Task: estimate the PBEsol on HSE06 geometries result for N on O's site next to Zr on La's site in hexagonal La2O3 (space group P-3m1) (charge +1, spin 1/2, on the O site with 6 La at a mean 2.73 Å, about C1 symmetry, nucleus: La with 6 O at 2.35 to 2.72 Å and 1 N at 2.76 Å, 2.76 Å from the atom with the most spin) (remark: this charge is never the stable one).
Answer: net spin on the atom (in its Voronoi cell) -0.002 electrons

Task: estimate the DFT-r2SCAN result for an O atom (bonded to 1 Ga and 3 Zn; 3.11 Å from the defect) at interstitial H (charge -1; as a hydroxyl; nearest metals Zn at 2.4 Å, Zn at 2.5 Å, In at 2.7 Å, In at 3.0 Å and Zn at 3.1 Å) in non-crystalline In–Ga–Zn oxide with [In]:[Ga]:[Zn] = 5:1:3 (remark: not checked against measurements; a learned potential made the glass; it may ionize in a larger cell; metals trap two of the electrons, and in HSE06 such forms are almost never as stable as charge +1; without the cell's charged background, about 0.2 eV higher per unit of positive charge; with the core hole its sign may differ).
Answer: initial-state O 1s binding-energy shift (relative to its element's mean in the defect-free film) 0.07 eV and initial-state O 1s binding-energy shift (relative to the same atom without the defect) 0.06 eV

Q: What does DFT-HSE06 give for Mg replacing Al paired with Be replacing Al in w-AlN (charge 0, spin 1, about C1 symmetry, nucleus: Al with 4 N at 1.87 to 1.90 Å, 1.89 Å from the atom with the most spin)?
A: The quadrupole coupling eQVzz/h of ²⁷Al is 5.15 MHz, the field-gradient asymmetry η is 0.28, the net spin on the atom (in its Voronoi cell) is -0.002 electrons, the net s spin on the atom (in its PAW sphere) is -0.003 electrons, the net p spin on the atom (in its PAW sphere) is -0.005 electrons and the net d spin on the atom (in its PAW sphere) is 0.004 electrons.

Task: estimate the DFT-HSE06 result for Sc replacing Si paired with O replacing C in 4H-SiC (lowest-energy configuration for each charge state) (remark: not checked against measurements).
Answer: relaxation volume (charge 0) 9.8 Å³, slope of the formation energy with tensile biaxial strain in the (001) plane (charge 0) -299 meV/%, slope of the formation energy with tensile strain under uniaxial stress along [100] (charge 0, minimum over orientations) -181 meV/% and slope of the formation energy with tensile strain under uniaxial stress along [100] (charge 0, maximum over orientations) -66 meV/%

Q: What does DFT-r2SCAN give for Si,Ce co-doped antipolar orthorhombic Pbca HfO2 with 6.25% Si and 6.25% Ce on the cation sites (zero stress, one Hf28Si2Ce2O64 special quasirandom structure (SQS)) (remark: not checked against measurements)?
A: The shortest edge of the pseudocubic cell is 5.027 Å, the middle edge of the pseudocubic cell is 5.091 Å and the longest edge of the pseudocubic cell is 5.233 Å.

Q: What does binary-encounter-Bethe (BEB) theory on G0W0 levels//ωB97X-D3(BJ) give for gaseous AlCl(AsH3) (name: (arsine)chloroaluminium) (remark: not checked against measurements)?
A: The total electron-impact ionization cross section at 70 eV is 12.8 Å², the total electron-impact ionization cross section at 100 eV is 11.7 Å², the total electron-impact ionization cross section at 200 eV is 8.48 Å², the total electron-impact ionization cross section at 500 eV is 4.64 Å² and the total electron-impact ionization cross section at 1000 eV is 2.73 Å².

Task: estimate the PBEsol on r²SCAN geometries result for a single interstitial Ti atom in a-LaAlO3 (charge state +4, EF at midgap, averaged over the lowest-energy site of each cell) (remark: not checked against measurements; a learned potential made the glass).
Answer: solution energy (against bulk Ti) -3.38 eV and solution energy (against a free Ti atom) -9.21 eV

Q: What does rev-vdW-DF2 on r²SCAN+rVV10 geometries give for one triplet O2 molecule in Nb2O5 (amorphous) (at the minimum-energy site of one simulation cell, centre 2.68 Å from the closest atom of the guest-free glass, closest contact O···O = 2.68 Å) (remark: not checked against measurements; a learned potential made the glass; the search can miss sites where the gas takes an electron or reacts)?
A: The solution energy (from the free gas, negative if bound) is 0.04 eV.

Task: estimate the DLPNO-CCSD(T)/CBS//B3LYP-D4 plus ωB97M-V/SMD solvation result for the aqueous cleavage of the Si-O bond of Si(OH)3-OH by OH⁻ (no further explicit waters, etchant at 1 mol/L, associative path) (remark: this method missed its lab check; with so few waters the separated reactants lie too high, so the etchant seems too reactive).
Answer: Gibbs energy of the reactant complex relative to the separated reactants (25 °C) -53.2 kJ/mol, Gibbs energy of the first transition state relative to the separated reactants (Si-O forms, 25 °C) 5.3 kJ/mol, Gibbs energy of the intermediate relative to the separated reactants (adduct, 25 °C) -36.9 kJ/mol, Gibbs energy of the second transition state relative to the separated reactants (Si-O breaks, 25 °C) 4.4 kJ/mol and Gibbs energy of the product complex relative to the separated reactants (25 °C) -54.0 kJ/mol

Q: What does DFT-r2SCAN give for V_O in a monoclinic-HfO2(001) stack between Ti3AlC(001) electrodes (distance to the outermost electrode plane 4.3 Å, interface 2, in HfO2 (monoclinic), coordination 4 Hf, sheet density 7.5×10¹³ cm⁻²) (remark: one site in one model; unstable Bader basins)?
A: The number of Bader electrons that the electrode gains from the defect is -0.04.

Task: estimate the DFT-r2SCAN result for a suspended (10-10)-oriented film, 0.46 nm in thickness, of IrAl3 (space group P6_3/mmc, hexagonal) (4-layer slab, Al-terminated on both sides) (remark: not checked against measurements; partly reconstructed from the ideal cut).
Answer: excess energy over the bulk crystal (0 K, surplus atoms referred to Al metal) 0.628 eV/atom and excess energy per nominal surface area (0 K, surplus atoms referred to Al metal) 1.52 J/m²

Q: What does r²SCAN-D4/SMD//B3LYP-D4 give for the H3O⁺-assisted cleavage of the Si–N bond of Si(NHSiH3)3-NH2 (a Si3N4 model cluster) by H3PO4 in water (3 extra explicit H2O, [preassociated etchant] = 1 M, associative mechanism) (remark: this method missed its lab check)?
A: The Gibbs energy of the product complex relative to the separated reactants (25 °C) is -84.8 kJ/mol.

Task: estimate the rev-vdW-DF2//r²SCAN+rVV10 result for the reaction GeCl3* → GeCl2* + Cl* (decomposition of an adsorbed fragment; the group's Cl moves to a surface Ge atom that is two bonds from its site, and its Ge atom bonds to a surface Ge atom that is two bonds from its site) at the two atoms of one dimer (Ge-GeCl3 and Ge-Cl) on otherwise clean Ge(001)-2×1 (2.56 nm² cell) (remark: r2SCAN+rVV10 missed its lab check on barriers; a higher saddle may lie on the way; a state with two lone dangling bonds may have a lower, spin-polarized form; other bonds change too).
Answer: activation barrier 0.67 eV and reverse barrier 0.50 eV

Q: What does HSE06 on r²SCAN+rVV10 geometries give for a polar o-phase (Pca21) Hf0.5Zr0.5O2 (010) film with 3 layers of metal ions and vacuum on both sides (Ps along c, interleaved Hf and Zr atomic layers, nothing adsorbed) (remark: not checked against measurements; it may have no barrier to the lower form; only metastable)?
A: The magnitude of the difference between its faces' vacuum levels is 0.22 eV.

Q: What does RPBE//rev-vdW-DF2 give for the elementary step PF2O* + * → PF2* + O* on Rh(100)?
A: The activation barrier from the adsorbed reactant is 1.31 eV.

Q: What does r²SCAN+rVV10 give for the reaction O-H* + Sn(NMe2)4 → O-Sn(NMe2)3* + HNMe2 (first ligand exchange) on hydroxylated anatase TiO2(001), OH_t density = 4.7 nm⁻² (t = terminal) (cell cross-section 1.28 nm² parallel to the surface) (remark: the saddle covers only a later part of the step)?
A: The zero-point correction to the activation barrier (from the start of the path) is -0.08 eV and the zero-point correction to the transition-state energy (relative to the separated reactants) is 0.00 eV.

Task: estimate the ωB97M-V/SMD//B3LYP-D4 result for In–As bond cleavage in In(OH)2(H2O)-AsH2 (a cluster model of InAs) by OH⁻ in aqueous solution (6 further explicit H2O molecules, [etchant] 1 M, other than the lowest path found, hydrolysis pathway) (remark: this method missed its lab check; the vibrations don't confirm a saddle; the metal has fewer neighbors than in many solids, so may react far more easily than its film; the metal may hold too few waters; ωB97M-V's barriers on metals are below measured ones).
Answer: Gibbs energy barrier at 25 °C (largest rise from the reactants or any minimum reached first) 128.3 kJ/mol

Q: What does DFT-r2SCAN give for monoclinic Hf0.5Zr0.5O2, space group P21/c, with Al on 3.12% and P on 3.12% of cation sites (zero stress, one Hf15Zr15AlPO64 special quasirandom structure (SQS)) (remark: not checked against measurements)?
A: The shortest edge of the pseudocubic cell is 5.126 Å, the middle edge of the pseudocubic cell is 5.156 Å and the longest edge of the pseudocubic cell is 5.359 Å.

Task: estimate the PBEsol ΔSCF on r²SCAN+rVV10 geometries result for a surface As atom (bonded to 3 Ga, and to Ti of the adsorbate; 0.2 Å below the adsorbate-free surface's top heavy atom) beside the adsorbed product of the step Ti(NMe2)4 → Ti(NMe2)3* + NMe2* on bare GaAs(110) (coverage 0.74 per nm²) (remark: its lab check passed, but had no case like this; its calibration, in a metal, may not carry over; the product may have lower forms).
Answer: core-level As 3d5/2 binding energy (from the vacuum level of the adsorbate-free surface, calibrated to one measured line) 45.77 eV

Q: What does RPBE ΔSCF on r²SCAN+rVV10 geometries give for a C atom (bonded to 3 H and N) of intact adsorbed HNEtMe on adsorbate-free (111) surface of CoSi2 with Si/Co/Si as its top three atomic layers (surface coverage 0.91 nm⁻²) (remark: its lab check passed, but had no case like this)?
A: The core-level C 1s binding energy (from the Fermi level, calibrated to one measured line) is 286.02 eV.

Q: What does r²SCAN+rVV10 give for the ligand transfer F* + TiCl4 → Cl* + TiFCl3, which hands Cl to a top In atom (originally bonded to 6 F; already with 2 Cl in place of as many F) on InF3 surface with (01-12) orientation (simulation cell with a 1.17 nm² cross-section parallel to the surface) (remark: this method missed its lab check on barriers; a lower path may exist; no saddle was found; the ligand ends on another atom)?
A: The activation barrier (from the adsorbed state) is 1.74 eV.

Q: What does RPBE ΔSCF on r²SCAN+rVV10 geometries give for an N atom (bonded to 2 C and Mo, and to Ru of the surface) of intact adsorbed Mo(NtBu)2(NMe2)2 on clean (0001) surface of ruthenium (surface coverage 0.63 nm⁻²) (remark: not checked against measurements; partly dissociated, with a bond stretched by over 18%)?
A: The core-level N 1s binding-energy shift (relative to N bonded to 2 C and Mo in gaseous Mo(NtBu)2(NMe2)2, after adding the adsorbate-free surface's work function) is -0.20 eV.

Q: What does optB86b-vdW on r²SCAN geometries give for Ge_i migration in AlTi2N (space group P6_3/mmc, hexagonal) (remark: not checked against measurements)?
A: The migration barrier (within the (001) plane) is 0.14 eV, the upper bound on the migration barrier (in all three dimensions) is 6.89 eV and the solution energy at the highest saddle (against bulk Ge) is 1.85 eV.

Task: estimate the optB86b-vdW result for a 6-layer WSe2 film with stacking AbA BcB AbA CaC BcB CaC, lettered from the bottom (stacking notation starts at the bottom, capitals mark anions) (remark: not checked against measurements).
Answer: mean electrostatic potential at layer 2's atoms minus layer 1's (from the bottom) -39.3 mV, mean electrostatic potential at layer 3's atoms minus layer 2's (from the bottom) 49.0 mV, mean electrostatic potential at layer 4's atoms minus layer 3's (from the bottom) 50.7 mV, mean electrostatic potential at layer 5's atoms minus layer 4's (from the bottom) 49.6 mV and mean electrostatic potential at layer 6's atoms minus layer 5's (from the bottom) -57.5 mV